Calculated properties

| Formula | Symmetry | Case | Functional | Result |
|---|---|---|---|---|
| Ru2RhNi2Ga5 | R-3m | -1% uniaxial strain along [0001] | DFT (LDA) | V/N 13 Å³/atom |
| Al₄BP₅ | I-4m2 | - | DFT-PBEsol | hole effective mass (harmonic mean over directions) 0.350 m_0 |